Crystal  Space group  System  Theory  Result
orthorhombic SrZnGa$_2$Sn  Imm2  -  DFT-PBEsol  mean density of states in a window of roughly ±0.2 eV centred on E$_F$ 0.202 states/eV per atom; Voigt–Reuss–Hill shear modulus 22.05 GPa; Young's modulus (Voigt–Reuss–Hill average) 58.18 GPa; direction-averaged Drude plasma frequency 4.042 eV; (ρλ)_avg over directions 25.40 10⁻¹⁶ Ω m²; Poisson's ratio (Voigt–Reuss–Hill average) 0.319
trigonal Ta$_4$V$_2$C$_3$  P3m1  keeping the Ta$_4$Nb$_2$C$_3$ lattice  HSE12s+SOC  mean density of states in a window of roughly ±0.2 eV centred on E$_F$ 0.082 states/eV per atom
Cu2HgPbS4  I-42m  +1% biaxial strain in the (001) plane  DFT-r2SCAN  mean density of states in a window of roughly ±0.2 eV centred on E$_F$ 0.245 states/eV per atom; strain-induced change in total energy 0.781 meV per atom; average in-plane normal stress (+ tensile, − compressive) 0.563 GPa
monoclinic PdPtAuCu$_2$  Cm  under 10 GPa pressure  DFT-PBEsol  mean density of states in a window of roughly ±0.2 eV centred on E$_F$ 0.442 states/eV per atom
merenskyite (PdTe$_2$)  -  uniaxial strain ε = -2.25% along [0001]  DFT-PBEsol  mean density of states in a window of roughly ±0.2 eV centred on E$_F$ 0.488 states/eV per atom; mean Fermi speed 6.694 10⁵ m/s; strain-induced change in total energy 2.177 meV per atom; uniaxial stress (tension positive) -1.258 GPa
tetragonal Mn$_2$CoIn  P4mm  -  DFT (LDA)  mean density of states in a window of roughly ±0.2 eV centred on E$_F$ 0.946 states/eV per atom; mean Fermi speed 2.014 10⁵ m/s; spin polarization near E$_F$ 18.03 %; maximum atom-resolved spin moment 3.223 Bohr magnetons
VMnGa  I4mm  -  LAK  mean density of states in a window of roughly ±0.2 eV centred on E$_F$ 0.892 states/eV per atom; mean Fermi speed 2.617 10⁵ m/s
tetragonal MgHf$_2$Pd$_3$  P4/mmm  -  DFT-PBEsol  mean density of states in a window of roughly ±0.2 eV centred on E$_F$ 0.735 states/eV per atom; direction-averaged Drude plasma frequency 5.220 eV; Drude plasma frequency for light polarized in the basal plane 5.735 eV; free-carrier plasma energy in the c direction 3.994 eV; (ρλ)_avg over directions 10.19 10⁻¹⁶ Ω m²; basal-plane ρλ 8.458 10⁻¹⁶ Ω m²